DFT results

formula, symmetry, system, theory, E_vac − E_F [eV]
BaCoNiP2, -, "(100)-oriented film, about 8 Å thick, with Eu for the outermost Ba", GGA-PBEsol, 4.16
Mg2NiAg (110) surface, "P4/mmm, tetragonal", 15.2 Å film, LDA, 4.15
IrSnSe4, "C2/m, monoclinic", "two-dimensional (2D) nanosheet, 2 layers", r²SCAN+D3(BJ)-ATM, 5.95
RhPt2Zn (100) surface, "I4/mmm, tetragonal", 5.8 Å film, GGA-PBEsol, 5.28
Mg2Pd3Sn3 (11-20) surface, "P63/mcm, hexagonal", 7.9 Å film, BLYP, 4.09
Ti2TaRu3 (100) surface, "Cmmm, orthorhombic", 8.7 Å film, vdW-DF3-opt1, 4.77
Zr6NO2 (001) surface, "Pnnm, orthorhombic", 14.6 Å film, HSE06, 2.83
LaZn4 (110) surface, "Cmcm, orthorhombic", 10.6 Å film, HSE06, 3.56
Ta2W3Mo2, -, "(10-11)-oriented film, about 11 Å thick (on the ordered crystal's own axes), with Ti for the outermost Ta", LDA, 3.41
VSiSb (100) surface, "P4/nmm, tetragonal", 8.8 Å film, r²SCAN+rVV10, 4.45
Ba3Al2Sn2, Immm, "(100) surface, 11.4 Å film", r²SCAN+SOC, 3.10
TiRuRhAl (110) surface, "F-43m, cubic", 10.6 Å film, optB88-vdW, 4.72